Mg4Nb2O9(0001) covered by TaS2(0001) / r2SCAN+rVV10 with HSE06 band edges (remark: this method failed a lab check: a barrier's change between two metals on one substrate) / n-type Schottky barrier: 4.39 eV / p-type Schottky barrier: 0.860 eV
Zn0.0625Mg0.9375S0.75Se0.25/MgS on ZnSe(001) / HSE06 with spin–orbit coupling / CBO (second layer relative to the first layer): 0.137 eV / VBO (first layer relative to the second layer): 0.455 eV / calculated band gap Eg of the first layer: 3.95 eV / calculated band gap Eg of the second layer: 4.54 eV
MoSSe on WSe2 / r2SCAN+rVV10 / interlayer binding energy: 17.6 meV/Å^2 / vdW gap width: 3.55 Å / interfacial dipole shift: 0.0189 eV
SiC(110) [F-43m] covered by TaC(100) / r2SCAN+rVV10 with HSE06 band edges (remark: this method failed a lab check: a barrier's change between two metals on one substrate) / n-type Schottky barrier: 0.483 eV / p-type Schottky barrier: 1.74 eV
InSb(110)/Bi2Al4O9(010) heterostructure / r2SCAN+rVV10 with HSE06 band edges / VBO (film relative to the substrate): 2.44 eV / CBO (film relative to the substrate): -1.34 eV
Zr3Ru on top of HfO2 / DFT (r2SCAN) (remark: a learned potential made the glass) / workfunction of the detached gate metal: 3.37 eV / unrelaxed W_sep: 3.50 J/m²
Os(0001) deposited on Ga2O3(100) (β-gallia type) / r2SCAN+rVV10 (remark: this method failed a lab check: a work of adhesion's change between two substrates) / separation work: 1.14 J/m² / adhesion work (no more than twice the surface energy of the metal): 1.14 J/m² / contact angle: 133 °
InSb(110)/ZnWO4(111) heterostructure / r2SCAN+rVV10 with HSE06 band edges / VBO (film relative to the substrate): 3.42 eV / CBO (film relative to the substrate): -0.843 eV